Calculated properties

crystal & system & method & remark & result \\
\hline
HCHO adsorbate on the (101) surface of α-cristobalite SiO2 with a single silanol coverage of 4.9 per nm² & coverage 0.61 per nm², reacted: CH3O2 (with OH from the surface, on Si) & ωB97M-V//r2SCAN+rVV10 & the same calculation in r2SCAN+rVV10 missed its lab check; other products may be lower & ΔE_ads, reactive, from the gas phase (exothermic < 0) -0.97 eV \\
a-InGaZnO4 (cooling rate 3 K/ps) & O atom (bonded to 2 Ga and 1 Zn at 1.80 to 1.99 Å), quenched structure 4, no defects & r2SCAN with semicore states & such values missed their lab check; a learned potential made the glass & ¹⁷O QCC (C_Q) 5.21 MHz \\
Na-Ga co-doped h-BN-like ZnO (25% Na, 25% Ga of cation sites), constrained to be planar & σ = 0, single SQS configuration, Zn24Na12Ga12O48 & PBEsol & not checked against measurements & relative energy with respect to the wurtzite phase 55.3 meV per formula unit \\
Si(100)-(2×1), with one H on each dimer atom & surface Si atom (bonded to 3 Si, and to B of the adsorbate; level with the adsorbate-free surface's top heavy atom) beside the adsorbed product of the step Si-H* + B2H6 → Si-B2H5* + H2, coverage 0.85 per nm² & PBEsol ΔSCF on r2SCAN+rVV10 geometries & its lab check passed, but had no case like this; the product may have lower forms & silicon 2p3/2 ionisation energy referred to the adsorbate-free surface's vacuum level after calibration against a single measured line 104.01 eV; binding energy offset of the silicon 2p3/2 photoemission peak from the substrate's own peak 0.02 eV \\
gallium arsenide & nickel on the gallium site, total magnetization (μB): 2 for q = -1, 1 for q = -2 & HISS & such values missed their lab check & Eem for electron capture at q = -1 (vertical, if radiative) 0.18 eV; vertical photoionisation energy for electron release from charge state -2 0.45 eV; vertical transition energy for radiative hole capture, initial charge state -2 1.27 eV; vertical photoionisation energy for hole release from charge state -1 1.54 eV \\
a free-standing (111) film of 5 cation layers cut from polar orthorhombic (Pca21) HfO2 & polar axis c, with 3 HCl taken up on each face per 45 Å² cell & r2SCAN+rVV10 & not checked against measurements & relative energy of the parent bulk polymorph, referenced to bulk monoclinic P21/c 44.8 meV per cation \\
CH2C(C)O on Mo(321) & - & rev-vdW-DF2 & this method missed its lab check & formation energy relative to CH4(g), H2O(g) and H2(g) 1.68 eV \\
Ru(0001), with a quarter layer of O in hcp hollows (2×2) & Ti atom (in Cl3Ti; bonded to 3 Cl, and to 2 O and Ru of the surface) of reacted TiCl4 (split into Cl3Ti (on O and Ru) and Cl (on Ru)), coverage 0.99 per nm² & RPBE ΔSCF on r2SCAN+rVV10 geometries & its lab check passed, but had no case like this; its calibration, in a metal, may not carry over; other products may be lower; less sure for a transition metal in a compound & EB(Ti 2p3/2) (EF = 0, calibrated to one experimental line) 455.46 eV \\